We ran r2SCAN on Ra3CaO4 in C2/m and found that its formation energy is -2.60 eV per atom.

We ran r2SCAN on the (114) surface of BaCa7Ti8O24 in I-4m2 and found that its surface formation energy is 1.18 J m⁻².

We ran r2SCAN on Hf5N4 in I4/m and found that its average volume per atom is 12.8 A^3/atom.

When InSiTe3 in P-31m (scheme: MBD-FI, parts: layers) is calculated with HSE06+TS (on r2SCAN+rVV10's structures), the E_exf (HSE06+TS) is 17.9 meV/Å².

We ran r2SCAN on chalcopyrite lithium indium telluride(110) in I-42d (remark: on (110), next to In and Te) and found that its kinetic barrier to dissociation of surface-bound H2 with the r2SCAN meta-GGA is 1.48 eV, its activation barrier Ea for dissociative adsorption of H2(g) calculated with the r2SCAN functional is 1.391 eV, its E_ads(dissociated H2, adjacent fragments, r2SCAN) is 0.34 eV and its r2SCAN transition-state energy for H2 dissociation is 1.39 eV.

When Hf2Te(001) in C2/m is calculated with r2SCAN, the adsorption energy of the undissociated H2O molecule with the r²SCAN meta-GGA is -0.79 eV.

We ran r2SCAN on Ta in dilute solid solution in V2B3 in Cmcm and found that its enthalpy of solution of Ta is -1.14 eV, its solution enthalpy ΔH_sol of Ta at the solid solubility limit is 0.32 eV and its relaxation volume of the Ta solute is 4.7 Å3.

When RhSmSr3O6 in R-3c is calculated with r2SCAN, the average volume per atom is 14.5 A^3/atom.

We ran r2SCAN on the (010) surface of HoNiAl4 in Cmcm (remark: on (010), with the saddle 0.60 eV below the gas) and found that its activation barrier Ea for dissociative adsorption of H2S(g) calculated with the r2SCAN functional is 0.00 eV.

When SnTi4C3 in P6_3/mmc is calculated with r2SCAN+rVV10, the bulk modulus B is 190 GPa.

We ran r2SCAN+D4 on AuGeTe in Pmn2_1 and found that its density is 8.50 g cm⁻³, its E_compound − E_competing phases is 42 meV atom⁻¹ and its total density of states (TDOS) at EF is 0.32 per eV per atom.

We ran r2SCAN on a neutral Y monovacancy (VY) in PbAgY in P-62m and found that its change in total supercell magnetisation on introducing a vacancy is 0.00 μ_B.

We ran PBEsol on LaCuSi in P63/mmc (elements: metals) and found that its formation energy E_f of the most favorable swap defect between two different elements is 0.58 eV.

When the (001) surface of Ni2Ge3O8 in C2/m is calculated with r2SCAN, the IP is 6.33 eV.

When Bi15Ba8SbO48 in P312 is calculated with r2SCAN, the formation energy is -1.53 eV per atom.

When the (110) surface of ZnGa2GeN4 in I-42m is calculated with HSE06, as a correction to r2SCAN+rVV10, the ionization energy I from DFT-HSE06 is 6.62 eV and the depth of the HSE06 conduction band minimum below the vacuum level is 3.62 eV.

When Zn8Ge4Si4BiP15(1-31) in P1 is calculated with r2SCAN, the surface formation energy is 0.87 J m⁻².

When Pt4Pd3 in Immm is calculated with r2SCAN, the formation energy is -0.02 eV per atom.

When WCrCa2O6 in P2_1/c is calculated with HSE06, the average volume per atom is 11.3 A^3/atom.

We ran r2SCAN on Cd2Sr(011) in Imma (remark: on (011), next to Cd) and found that its E_ads(dissociated H2, adjacent fragments, r2SCAN) is -0.01 eV.

When GaPt2 in Pmma is calculated with r2SCAN, the density is 17.05 g cm⁻³, the E_compound − E_competing phases is -8 meV atom⁻¹, the atomization energy per atom is 5.29 eV per atom and the total density of states (TDOS) at EF is 0.15 per eV per atom.

When ZrGeO4 in I41/a is calculated with DD-RSH-CAM with spin-orbit coupling, the calculated VBM–CBM gap is 6.96 eV.

When In3Te2(0001) in R-3m is calculated with r2SCAN, the surface formation energy is 0.24 J m⁻².

We ran PBEsol on Ta2BS in P6_3/mmc and found that its area-averaged γ of the equilibrium crystal shape (ECS) is 1.986 J m⁻², its largest {hkl} Wulff area fraction is 36 %, its flatness of the crystal's equilibrium form is 1.5, its equilibrium crystal shape (ECS) elongation is 1, its Wulff shape sphericity Ψ is 0.90 and its energy of formation of a 5 nm nanocrystal is -0.695 eV per atom.

We ran r2SCAN on the (10-10) surface of V2IrC in P63/mmc and found that its electron work function is 4.79 eV.

We ran r2SCAN on Ti2ZrBa3O9 in P6_3/mmc and found that its average volume per atom is 14.0 A^3/atom.

We ran r2SCAN on Nb4LiS8 in R3m (remark: the magnetic order is undecided) and found that its maximum local magnetic moment is 0.46 μ_B, its magnetic polarization J is 0.08 T, its absolute spin polarisation at the Fermi level is 38 % and its ferromagnetic stabilization energy relative to the lowest competing magnetic order is 0.0 meV per magnetic atom.

When V2MnO5 in Cmcm is calculated with HSE06, the average volume per atom is 11.3 A^3/atom.

When SrH2O(101) in P4/nmm is calculated with r2SCAN, the IP is 4.30 eV.

When CrAgP2Se6 in C2 is calculated with r2SCAN+rVV10, the modulus of rigidity (G) is 17 GPa and the Young modulus is 42 GPa.

When calcium nitride fluoride (Ca2NF) in R-3m (start: r²SCAN) is calculated with GW (G0W0@r2SCAN), the calculated VBM–CBM gap is 3.55 eV.

We ran r2SCAN+rVV10 on bismuth niobate (BiNbO4) in Pnna and found that its conduction-band density of states effective mass is 2.13 m_e, its m*_DOS,h is 4.11 m_e, its minimum interband spacing to the next-higher band over near-edge electron states is 0.00 eV, its minimum directional electron effective mass is 0.94 m_e, its heaviest principal electron mass is 1.59 m_e and its magnitude of the exchange splitting of the conduction band edge is 0.00 eV.